Task: estimate the DFT-r2SCAN result for a-Al23.7Sr8.9Si7.6O59.8 (remark: a learned potential made the glass).
Answer: low-frequency dielectric constant 8.57

Task: estimate the r²SCAN+rVV10 result for a-Ta22.5Ti5Nb1.8O70.7 (remark: a learned potential made the glass).
Answer: mass per unit volume 6.750 g/cm^3, modulus of elasticity 87.5 GPa, average cation coordination number 5.56, mean bond length 1.942 Å and ΔEf -3.05 eV per atom

Task: estimate the r²SCAN with HSE06's shift result for amorphous In60Zn40 oxide (remark: a learned potential made the glass).
Answer: n(633 nm) 2.178

Q: What does r²SCAN with HSE06's shift give for amorphous Si57Mg43 oxynitride with 43% N (remark: a learned potential made the glass)?
A: The theoretical band gap energy by the Tauc method is 4.91 eV and the n(633 nm) is 1.772.

Task: estimate the DFT-r2SCAN result for a-IGTO (Sn:In:Ga = 45:32:23) (remark: a learned potential made the glass).
Answer: low-frequency dielectric constant 15.1

Task: estimate the DFT-r2SCAN result for cobalt-zirconium-phosphorus amorphous alloy (70 at.% Co, 15 at.% Zr and 15 at.% P) (remark: a learned potential made the glass).
Answer: mass per unit volume 7.923 g/cm^3, average coordination number 12.1, mean bond length 2.595 Å and ΔEf -0.250 eV per atom

Q: What does DFT-r2SCAN give for cobalt-iron-boron amorphous alloy (69 at.% Co, 20 at.% Fe and 11 at.% B) (remark: a learned potential made the glass)?
A: The mass per unit volume is 8.336 g/cm^3, the average coordination number is 12.5, the mean bond length is 2.473 Å and the ΔEf is 0.0519 eV per atom.

Q: What does a learned potential give for a-La20.4Si19.6O40.2N19.8?
A: The density (d) is 4.882 g/cm^3, the number density is 68.26 atoms/nm³ and the average cation coordination number is 5.597.

Task: estimate the DFT-r2SCAN result for iron-cobalt-boron amorphous alloy (60 at.% Fe, 14 at.% Co and 26 at.% B) (remark: a learned potential made the glass).
Answer: mass per unit volume 7.378 g/cm^3, average coordination number 12.0, mean bond length 2.427 Å and ΔEf -0.00865 eV per atom

Task: estimate the r²SCAN with HSE06's shift result for a-Sn22.5Si7Zn5.6O64.8 (remark: a learned potential made the glass).
Answer: theoretical band gap energy by the Tauc method 2.61 eV and n(633 nm) 1.945

Q: What does r²SCAN+rVV10 give for a-Hf17.6Ti10.3Y6.5O65.6 (remark: a learned potential made the glass)?
A: The mass per unit volume is 7.094 g/cm^3, the modulus of elasticity is 132 GPa, the average cation coordination number is 6.28, the mean bond length is 2.110 Å and the ΔEf is -3.64 eV per atom.

Task: estimate the r²SCAN with HSE06's shift result for amorphous silver-germanium-antimony-selenium (24 at.% Ag, 5 at.% Ge, 5 at.% Sb and 66 at.% Se) (remark: a learned potential made the glass).
Answer: n(1550 nm) 3.711